Calculated properties

GGA-PBEsol predicts that Pca21-phase ZrO2 doped with 6.25% La and 3.12% Ce (cation-site basis) and containing 1.56% compensating O vacancies (O-site basis) (σ = 0, one Zr29La2CeO63 SQS supercell, coherent polarization reversal with polar/spacer layer exchange) (remark: the same calculation in r2SCAN+rVV10 missed its lab check; real films switch at far lower fields) has an intrinsic coercive field from the path's steepest slope (forward) of 6.4 MV/cm and an intrinsic coercive field from the path's steepest slope (backward) of 4.8 MV/cm. r²SCAN+rVV10 predicts that O-deficient orthorhombic Pca2_1 ZrO2 with uncompensated vacancies on 6.25% of the O sites (unstressed, Zr32O60 simulation cell, uniform polarization switching through a tetragonal intermediate structure) (remark: this method missed its lab check; probably an upper bound; real films switch at far lower fields) has an intrinsic coercive field from the path's steepest slope (forward) of 10.7 MV/cm and an intrinsic coercive field from the path's steepest slope (backward) of 11.2 MV/cm. r2SCAN meta-GGA predicts that wurtzite-type Al0.75Sc0.25N with boron substituted on 12.5% of the cation sites (no applied stress, one quasirandom Al30Sc12B6N48 supercell, single-domain homogeneous reversal by way of the h-BN-type structure) (remark: the same calculation in r2SCAN+rVV10 missed its lab check; real films switch at far lower fields) has an intrinsic coercive field from the path's steepest slope (forward) of 21.2 MV/cm and an intrinsic coercive field from the path's steepest slope (backward) of 33.1 MV/cm. DFT-LDA gives polar orthorhombic (Pca21) ZrO2 ((111) film at -3% biaxial strain, uniform polarization reversal through the tetragonal structure) (remark: the same calculation in r2SCAN+rVV10 missed its lab check; the tetragonal structure is distorted; real films switch at far lower fields) an intrinsic coercive field from the path's steepest slope (forward) of 11.5 MV/cm and an intrinsic coercive field from the path's steepest slope (backward) of 11.5 MV/cm. r2SCAN meta-GGA predicts that Y-doped polar orthorhombic ZrO2 (Pca2₁) with Y on 6.25% of cation sites and charge-compensating vacancies on 1.56% of O sites (biaxially strained (-1%) (111) film, single Zr30Y2O63 SQS, coherent polarization reversal, O-crossing path through Pbcm (cation planes traversed)) (remark: the same calculation in r2SCAN+rVV10 missed its lab check; real films switch at far lower fields) has an intrinsic coercive field from the path's steepest slope (forward) of 15.4 MV/cm and an intrinsic coercive field from the path's steepest slope (backward) of 14.5 MV/cm. r²SCAN+rVV10 gives Si-doped wurtzite Al0.75Sc0.25N with Si on 6.25% of cation sites and charge-compensating vacancies on 2.08% of cation sites (no applied stress, one quasirandom Al32Sc12Si3N48 supercell, single-domain homogeneous reversal by way of the h-BN-type structure) (remark: this method missed its lab check; real films switch at far lower fields) an intrinsic coercive field from the path's steepest slope (forward) of 19.1 MV/cm and an intrinsic coercive field from the path's steepest slope (backward) of 20.5 MV/cm. r2SCAN meta-GGA predicts that Be-substituted wurtzite AlN, 6.25% on cation sites, with 2.08% of N sites vacant to compensate (no applied stress, one quasirandom Al45Be3N47 supercell, single-domain homogeneous reversal by way of the h-BN-type structure) (remark: the same calculation in r2SCAN+rVV10 missed its lab check; real films switch at far lower fields) has an intrinsic coercive field from the path's steepest slope (forward) of 28.5 MV/cm and an intrinsic coercive field from the path's steepest slope (backward) of 28.4 MV/cm. r2SCAN meta-GGA predicts that polar orthorhombic (Pca21) HfO2 with Al on 6.25% of the cation sites and compensating vacancies on 1.56% of the O sites, with the dopants filling adjacent cation planes in turn, normal to the polar phase's b axis (shift-across path via Pbcm (O crosses the cation planes), homogeneous reversal, Hf30Al2O63 cell, zero stress) (remark: the same calculation in r2SCAN+rVV10 missed its lab check; real films switch at far lower fields) has an intrinsic coercive field from the path's steepest slope (forward) of 18.0 MV/cm and an intrinsic coercive field from the path's steepest slope (backward) of 19.7 MV/cm.